Calculated properties

DFT-PBEsol run on α-cristobalite SiO2(101) with 4.9 single silanols per nm², band of the C-C stretch of CH bonded to two C (mixed with the skeletal bend at CH bonded to two C; bend of CH bonded to two C; the 4th highest in wavenumber of 4 such; one mode per cell) at the reacting site after the step O-H* + SiPh(OMe)3 → O-SiPh(OMe)2* + MeOH, 1.6 nm² cell (remark: such values missed their lab check in r2SCAN+rVV10; the product may have lower forms) finished: harmonic frequency = 1026 cm⁻¹
DFT-PBEsol run on Si (001) (2×1 phase, H-capped elsewhere), band of the Ge-Cl stretch of Cl bonded to Ge (one mode per cell) at the reacting site after the step SiH3Cl(g) → SiH3* + Cl* (at the two atoms of one dimer (bare Ge and bare Ge)), in-plane cell area of 2.4 nm² (remark: the product may have lower forms) finished: harmonic frequency = 368 cm⁻¹
rev-vdW-DF2 run on β-Si3N4(0001) with NH2 and NH coverages of 6.0 and 6.0 nm⁻², band of the twist of NH2 bonded to Hf and Si (mixed with the rock of NH2 bonded to Hf and Si; the lower in wavenumber of 2 such; one mode per cell) at the reacting site after the step N-HfCl3* + NH3 → N-HfCl2(NH2)* + HCl (earlier: HfCl4 binds at N-H and loses Cl as HCl), in-plane cell area of 1.5 nm² (remark: such values missed their lab check in r2SCAN+rVV10; the product may have lower forms) finished: harmonic frequency = 926 cm⁻¹
PBEsol at r2SCAN's lattice run on monoclinic HfO2 in P21/c, complex formed by a F-on-O substitution and the H interstitial, charge -2, at a 4-fold site of O, C1 symmetry, local vibrational mode: the 2nd highest of 3 finished: harmonic vibrational frequency = 1378 cm⁻¹
r2SCAN+rVV10 run on Ge(100)-(2×1), with one OH and one H on each dimer, and every OH on the same side of the row, band of the O-H stretch of OH bonded to Ge (one mode per cell) at the reacting site after the step O-H* + Hf(NEtMe)4 → O-Hf(NEtMe)3* + HNEtMe, 1.3 nm² cell (remark: the product may have lower forms) finished: harmonic frequency = 3736 cm⁻¹, anharmonic vibrational frequency in the Morse approximation = 3546 cm⁻¹, harmonic wavenumber with deuterium substituted for hydrogen = 2720 cm⁻¹
PBEsol at r2SCAN's lattice run on GaInO4Zn in P2/m, complex formed by a Li-on-Zn substitution and a Si-on-Ga substitution, Ga and Zn ordered in rows, charge 0, C1 symmetry, local vibrational mode: the highest of 4 (remark: its lab check passed, but had no case like this) finished: harmonic vibrational frequency = 870 cm⁻¹
HSE06 at r2SCAN's lattice run on beta-Ga2O3, complex formed by an In-on-Ga substitution and the H interstitial, charge +1, at a 6-fold site of Ga, C1 symmetry, local vibrational mode: the highest of 3, mainly a stretch of O-H (remark: rough, as the stretch pulls hard on its neighbours) finished: ω_harm (80-site cell, 1 k-point) = 3272 cm⁻¹
rev-vdW-DF2 run on GaN(10-10), with one F on each top Ga and one H on each top N, band of the bend of NH bonded to three Ga (12 modes per cell), in-plane cell area of 1.0 nm² finished: harmonic vibrational frequency (intensity-weighted average) = 970 cm⁻¹